First-principles data

According to phonons at Γ and the response to a field (r²SCAN), NaInBiSb3 (Pnma) (temperature: 600, bands: hse06, carriers: electrons, doping: 19) has a DC dielectric constant specified in the AMSET settings of 19.2 and an effective polar phonon frequency in energy units of 11 meV.

According to phonons at Γ and the response to a field (r²SCAN), Co4Sn3Ge3Te6 (R-3) (temperature: 300, bands: hse06, carriers: electrons, doping: 19) has a DC dielectric constant specified in the AMSET settings of 31.5 and an effective polar phonon frequency in energy units of 24 meV.